Simulation summary

Q: What does EV93 give for C2HgN2 (space group I-42d, #122) ([110]–[001] shear strain: +3%)?
A: The me* is 1.53 mₑ.

Task: estimate the DFT-r2SCAN result for Ni2GeS4 (space group Fd-3m).
Answer: length of lattice vector a 9.772 Å, mass density 4.530 g/cm^3, mean distance to the closest neighbouring atom 2.327 Å, minimum first-shell coordination distance d_min of S 2.327 Å and largest S–ligand distance in the first coordination shell 2.328 Å

Task: estimate the DFT-r2SCAN result for Zn4Lu (space group I4/mmm, #139).
Answer: E_f -0.2 eV/atom

Task: estimate the DFT-r2SCAN result for RuZrSi (space group Pnma, #62) (uniaxially strained by +1.2% along [001]).
Answer: largest Ru–ligand distance in the first coordination shell 2.526 Å and mean strain normal to the load axis -0.492 %